DFT results

We ran r²SCAN+U+rVV10 on VTl2Cl3F in Immm, #71 and found that its hole mass (along b) is 22 m_e and its hole mass (along a) is 34 m_e.
When WFeO4 in Cmmm, #65 is calculated with r²SCAN+U, the hole mass (along c) is 0.64 m_e and the hole mass (along b) is 0.69 m_e.
We ran r²SCAN+rVV10 on Cs4AgBr3 in Cmmm and found that its hole mass (along c) is 1.3 m_e and its hole mass (along b) is 13 m_e.
We ran r2SCAN meta-GGA on Li4Pt3O8 in R-3m and found that its hole mass (in the ab plane) is 7.1 m_e and its hole mass (along c) is 4.0 m_e.
We ran r2SCAN meta-GGA on CsPu(AsO4)2 in P-3 and found that its hole mass (in the ab plane) is 7.0 m_e and its hole mass (along c) is 9.2 m_e.
We ran r2SCAN meta-GGA on SbO5P in P2_12_12_1, #19 and found that its hole mass (along a) is 2.6 m_e and its hole mass (along b) is 25 m_e.
We ran r2SCAN meta-GGA on K2ZnCr4O14·2H2O in P-1 and found that its hole mass (at 11° from [1−11]) is 9.3 m_e, its hole mass (at 23° from [011]) is 22 m_e and its hole mass (at 21° from a) is 31 m_e.
We ran r²SCAN+rVV10 on C10H13NO in P1, #1 and found that its hole mass (along [111]) is 4.3 m_e, its hole mass (at 4° from a) is 8.5 m_e and its hole mass (at 4° from [01−1]) is 23 m_e.
When Co3Cs2S4 in Ibam, #72 is calculated with r2SCAN meta-GGA, the hole mass (along a) is 1.2 m_e and the hole mass (along b) is 1.9 m_e.
When UB2O6 in C2/c, #15 is calculated with r²SCAN+rVV10, the hole mass (along b) is 4.1 m_e, the hole mass (along c) is 4.5 m_e and the hole mass (normal to the bc plane) is 25 m_e.
We ran r2SCAN meta-GGA on GaRaSiH in P3m1, #156 and found that its hole mass (in the ab plane) is 0.51 m_e and its hole mass (along c) is 1.9 m_e.
We ran r2SCAN meta-GGA on HfSrS3 in P2_1/m, #11 and found that its hole mass (at 5° from [101]) is 0.87 m_e, its hole mass (at 2° from [10−1]) is 1.4 m_e and its hole mass (along b) is 1.9 m_e.
When Mn3Na2Cl8 in C2/m, #12 is calculated with r²SCAN+U, the hole mass (at 7° from c) is 7.6 m_e, the hole mass (at 7° from the normal to the bc plane) is 23 m_e and the hole mass (along b) is 30 m_e.
When Ac2PH2Cl in P-3m1 is calculated with r2SCAN meta-GGA, the hole mass (in the ab plane) is 0.40 m_e and the hole mass (along c) is 13 m_e.
When MgCrF6 in R-3 is calculated with r²SCAN+U, the hole mass (in the ab plane) is 9.2 m_e and the hole mass (along c) is 21 m_e.
We ran r²SCAN+rVV10 on C12H13CdCl2N5 in P-1, #2 and found that its hole mass (at 20° from b) is 8.3 m_e and its hole mass (at 18° from a) is 15 m_e.
When KLiTiSe3 in C2/c is calculated with r²SCAN+rVV10, the hole mass (at 2° from c) is 0.33 m_e, the hole mass (at 2° from the normal to the bc plane) is 0.46 m_e and the hole mass (along b) is 0.92 m_e.
We ran r²SCAN+rVV10 on Hg2IBr3 in Pmm2, #25 and found that its hole mass (along a) is 0.47 m_e, its hole mass (along c) is 11 m_e and its hole mass (along b) is 42 m_e.
When MgBi2PbO6 in R3, #146 is calculated with r2SCAN meta-GGA, the hole mass (in the ab plane) is 4.4 m_e and the hole mass (along c) is 2.7 m_e.
We ran r2SCAN meta-GGA on Cs2LiAl3F12 in R-3m and found that its hole mass (in the ab plane) is 14 m_e and its hole mass (along c) is 10 m_e.
When PdHg2AgF8 in P2/m, #10 is calculated with r2SCAN meta-GGA, the hole mass (at 13° from [101]) is 1.6 m_e, the hole mass (at 9° from [10−1]) is 19 m_e and the hole mass (along b) is 23 m_e.
We ran r2SCAN meta-GGA on K2CuSO4Cl2 in Pnma, #62 and found that its hole mass (along b) is 1.0 m_e and its hole mass (along a) is 20 m_e.
When barite-type BeBaF4 is calculated with r2SCAN meta-GGA, the hole mass (along b) is 8.5 m_e, the hole mass (along c) is 22 m_e and the hole mass (along a) is 41 m_e.
We ran r²SCAN+rVV10 on Na3La2PuTe6 in C2/m and found that its hole mass (along a) is 21 m_e.